At the r2SCAN+rVV10 level, the band of the umbrella of CH3 bonded to Si (mixed with the rock of CH3 bonded to N; 2 modes per cell) at the reacting site before the step O-H* + O-SiMe2(NMe2)* → (O)2SiMe2* + HNMe2 (earlier: SiMe2(NMe2)2 binds at O-H and loses NMe2 as HNMe2) on OH-terminated amorphous SiO2 (4.1 OH nm⁻²) (in-plane cell area of 1.5 nm²) (remark: one small patch, and a learned potential made the glass) shows a share of the assigned vibration in the band of 69 %.

At the r2SCAN+rVV10 level, the band of the torsion of OH bonded to Ga (the higher in wavenumber of 2 such; 2 modes per cell) on hydroxylated β-Ga2O3(010), with 5.8 terminal OH and 5.8 bridging OH per nm² (1.4 nm² cell) (remark: noisy force constants) shows a share of the assigned vibration in the band of 74 %.

According to r2SCAN+rVV10, the band of the wag of SiH2 bonded to two Si (one mode per cell) at the reacting site after the step Si2H6(g) → Si2H5* + H* (at two bonded surface atoms (bare Si and bare Si)) on H-terminated Si(110) (apart from the reaction site) (in-plane cell area of 1.3 nm²) (remark: the product may have lower forms) has a share of the assigned vibration in the band of 74 %.

At the r2SCAN+rVV10 level, the band of the antisymmetric Al-N stretch of NH bonded to three Al (mixed with the skeletal bend at NH bonded to three Al; one mode per cell) at the reacting site after the step N-H* + HfCl4 → N-HfCl3* + HCl on AlN(10-10) surface with each top-layer Al capped by one NH2 and each top-layer N by one H (in-plane cell area of 0.9 nm²) (remark: noisy force constants; the product may have lower forms; less sure, as it couples to atoms that were held) shows a share of the assigned vibration in the band of 53 %.

According to r2SCAN+rVV10, the band of the twist of NH2 bonded to two Si (mixed with the Mo-N stretch of N bonded to Mo and Si; the higher in wavenumber of 2 such; one mode per cell) at the reacting site after the step N-MoF5* + NH3 → N-MoF4(NH2)* + HF (earlier: MoF6 binds at N-H and loses F as HF; one surface proton had also moved) on NH2/NH-terminated β-Si3N4(0001) (6.0 NH2 nm⁻², 6.0 NH nm⁻²) (in-plane cell area of 1.5 nm²) (remark: the product may have lower forms) has a share of the assigned vibration in the band of 58 %.

At the r2SCAN+rVV10 level, the band of the Al-O stretch of OH bonded to two Al (one mode per cell) at the reacting site after the step O-H* + MoCl5 → O-MoCl4* + HCl on hydroxylated α-Al2O3(0001), with 15.3 bridging OH per nm² (1.4 nm² cell) (remark: the product may have lower forms; less sure, as it couples to atoms that were held) shows a share of the assigned vibration in the band of 60 %.

At the r2SCAN+rVV10 level, the band of the antisymmetric deformation of CH3 bonded to C (mixed with the scissor of CH2 bonded to C and N; 5 modes per cell) at the reacting site after the step Ge-H* + Hf(NEtMe)4 → Ge-Hf(NEtMe)3* + HNEtMe on (2×1)-reconstructed Ge(100) surface with each dimer atom capped by a single H (in-plane cell area of 1.3 nm²) (remark: the product may have lower forms) shows a share of the assigned vibration in the band of 76 %.

According to r2SCAN+rVV10, the band of the torsion of OH2 bonded to Ga (the 2nd highest in wavenumber of 3 such; one mode per cell) on GaN(0001) surface with 75% of the surface Ga sites terminated by OH and 25% by H2O (in-plane cell area of 1.0 nm²) (remark: the slab has an unscreened polarization field) has a share of the assigned vibration in the band of 71 %.